Computed values

formula  space group  case  method  result
LiSi₂N₃  Cmc2₁, orthorhombic  shear strain of +3.38% between the [100] and [001] directions  PBE+D3(BJ)  energy relative to the unstrained cell 3.621 meV/atom; shear stress 3.558 GPa
PHF₂  P2₁2₁2₁, orthorhombic  +2% biaxial strain parallel to (001)  r2SCAN+D3(BJ)  energy relative to the unstrained cell -0.145 meV/atom; mean in-plane stress, positive in tension 0.567 GPa
Na3OCl  Pm-3m  -2% biaxial strain in the (001) plane  DFT-LDA  energy relative to the unstrained cell 4.864 meV/atom; mean in-plane stress, positive in tension -2.285 GPa
Ga₃Al₃N₅As  Cm, monoclinic  (001) plane strained biaxially by +2%, remaining dimensions unchanged  MACE-MPA-0 (machine-learned potential)  energy relative to the unstrained cell 10.27 meV/atom; mean in-plane stress, positive in tension 6.157 GPa